Simulation summary

SevenNet-l3i5 (machine-learned potential) predicts that the barium strontium niobium oxide Ba2SrNb3O9 (space group P-3m1) has a single-crystal elastic constant C44 of 91.11 GPa, a Hill-averaged Poisson ratio of 0.307, a longitudinal wave velocity of the polycrystalline aggregate of 6.599 km s⁻¹, a speed of sound (shear waves, polycrystal) of 3.481 km s⁻¹ and a Debye temperature (elastic) of 479.3 K.
EAM (force field) predicts that CoPt (space group P63/mmc) has a single-crystal elastic constant C44 of 60.45 GPa, a Hill-averaged Poisson ratio of 0.371, a longitudinal wave velocity of the polycrystalline aggregate of 4.430 km s⁻¹, a speed of sound (shear waves, polycrystal) of 2.009 km s⁻¹ and a Debye temperature (elastic) of 287.7 K.